[HSE06] Ti6In2N (P-3m1), at 3 GPa: density of states within about 0.2 eV of the Fermi energy = 0.806 states/eV per atom
[GGA-PBEsol] Ni₃Si₂Y (#191): density of states within about 0.2 eV of the Fermi energy = 0.775 states/eV per atom
[WC] Cl₆CuNa₂Sn (#146): density of states within about 0.2 eV of the Fermi energy = 0.198 states/eV per atom
[v2-sregTM] Co₂Ta (#65): density of states within about 0.2 eV of the Fermi energy = 0.541 states/eV per atom
[GGA-PBEsol] Co2NiPd3 (P3m1): density of states within about 0.2 eV of the Fermi energy = 1.186 states/eV per atom, spin polarization near the Fermi level = -70.31 %, maximum local spin moment = 1.939 μB, orbital magnetic moment μL of the most magnetic species = 0.097 μB
[r²SCAN] Cu₇Pd₂ (#162), keeping the Ni₇Pd₂ lattice: density of states within about 0.2 eV of the Fermi energy = 0.326 states/eV per atom
[LDA] MnPd₂Zn (#225): density of states within about 0.2 eV of the Fermi energy = 0.581 states/eV per atom, ⟨vF⟩ = 4.703 10⁵ m/s, spin polarization near the Fermi level = -41.28 %, maximum local spin moment = 3.581 μB
[r²SCAN] WNi2Si3 (R3m): density of states within about 0.2 eV of the Fermi energy = 0.410 states/eV per atom
[LDA] VSSe (Cm): density of states within about 0.2 eV of the Fermi energy = 0.795 states/eV per atom, spin polarization near the Fermi level = -21.93 %, maximum local spin moment = 0.603 μB
[vdW-DF3-opt2] NbNiSi₃ (#65), +1.6% axial strain along [001] at fixed cross-section: density of states within about 0.2 eV of the Fermi energy = 0.505 states/eV per atom
[GGA-PBEsol] CuMn₂Ni₂Pd (#123), external pressure of 4 GPa: density of states within about 0.2 eV of the Fermi energy = 0.499 states/eV per atom, spin polarization near the Fermi level = -6.92 %, maximum local spin moment = 3.476 μB
[LDA] GeSc₂Se (#156): density of states within about 0.2 eV of the Fermi energy = 0.576 states/eV per atom
[r²SCAN] In3Ga2N4As (I-4m2): density of states within about 0.2 eV of the Fermi energy = 0.110 states/eV per atom
[SCAN] Ga₄Ir₃Ni (#229): density of states within about 0.2 eV of the Fermi energy = 0.463 states/eV per atom
[GGA-PBEsol] AsPdSr (#187) (remark: doubtful: the average over energy may be far from the value at the Fermi level itself, and can even change the other way): density of states within about 0.2 eV of the Fermi energy = 0.504 states/eV per atom
[GGA-PBEsol] Co₄Fe₂MnPt₂ (#156): density of states within about 0.2 eV of the Fermi energy = 1.291 states/eV per atom, spin polarization near the Fermi level = -35.99 %, maximum local spin moment = 2.731 μB
[GGA-PBEsol] FeMnPtTi (#47), ε_[001] = +1.2%, uniaxial: density of states within about 0.2 eV of the Fermi energy = 0.753 states/eV per atom, ⟨vF⟩ = 2.695 10⁵ m/s, spin polarization near the Fermi level = -17.47 %, maximum local spin moment = 3.014 μB, strain energy = 0.527 meV/atom, axial stress under uniaxial loading (tensile positive) = 1.405 GPa
[LDA] Fe2CoPt2Ni3 (Pmmm): density of states within about 0.2 eV of the Fermi energy = 0.791 states/eV per atom, spin polarization near the Fermi level = -41.53 %, maximum local spin moment = 2.840 μB
[GGA-PBEsol] AsLaPRu₂ (#107): density of states within about 0.2 eV of the Fermi energy = 0.510 states/eV per atom, GH = 67.70 GPa, Hill-averaged Young's modulus = 169.8 GPa, C11 = 280.6 GPa, C12 = 117.8 GPa, C13 = 85.24 GPa
[GGA-PBEsol] Pt4NiAl2Ge3 (Amm2): density of states within about 0.2 eV of the Fermi energy = 0.395 states/eV per atom
[AM05] AlAu₄Zn₂ (#139), +2.4% (001) biaxial strain (remark: doubtful: it relaxed to a cell whose proportions differ from the given one's by over 8%): density of states within about 0.2 eV of the Fermi energy = 0.308 states/eV per atom, strain energy = 5.723 meV/atom, average in-plane stress (tensile positive) = 2.333 GPa
[GGA-PBEsol] La4Rh2Cu3Au (Cm), -1% biaxial strain in the (001) plane: density of states within about 0.2 eV of the Fermi energy = 0.631 states/eV per atom, strain energy = 1.270 meV/atom, average in-plane stress (tensile positive) = -0.858 GPa
[r²SCAN+rVV10] Ge3Se2S (Amm2), +1.6% biaxial strain in the (001) plane, other dimensions held: density of states within about 0.2 eV of the Fermi energy = 0.060 states/eV per atom, strain energy = 2.593 meV/atom, average in-plane stress (tensile positive) = 1.248 GPa
[LDA] Au₄BaBi₄ (#87), keeping the CaAu₄Bi₄ lattice: density of states within about 0.2 eV of the Fermi energy = 0.348 states/eV per atom
[GGA-PBEsol] Co₃Ni (#221), external pressure of 8 GPa: density of states within about 0.2 eV of the Fermi energy = 1.056 states/eV per atom, ⟨vF⟩ = 2.953 10⁵ m/s, spin polarization near the Fermi level = -71.45 %, maximum local spin moment = 1.622 μB, H − H(P-6m2) = 9.63 meV/atom
[r²SCAN+rVV10] ordered Hf₀.₅Zr₀.₅S₁.₅Te₀.₅ (#156): density of states within about 0.2 eV of the Fermi energy = 0.237 states/eV per atom
[PBEsol+SOC] CaCo₅ (#191): density of states within about 0.2 eV of the Fermi energy = 1.599 states/eV per atom, maximum local spin moment = 1.702 μB, largest magnitude of the atomic orbital moment μL = 0.124 μB
[GGA-PBEsol] Ti2Ag5 (R-3m): density of states within about 0.2 eV of the Fermi energy = 0.589 states/eV per atom
[r²SCAN] Au₆GeSr₂ (#225): density of states within about 0.2 eV of the Fermi energy = 0.309 states/eV per atom
[LAK] CNb₂ (#164): density of states within about 0.2 eV of the Fermi energy = 0.282 states/eV per atom, ⟨vF⟩ = 3.764 10⁵ m/s
[EV93] ordered Hf₀.₅Zr₀.₅Ag₄ (#12): density of states within about 0.2 eV of the Fermi energy = 0.452 states/eV per atom
[r²SCAN+D3(BJ)-ATM] Ba₂InLi₆ (#164), ε_[0001] = +1.5%, uniaxial (remark: doubtful: the k-mesh, or the interpolation on it, may be too coarse): density of states within about 0.2 eV of the Fermi energy = 0.520 states/eV per atom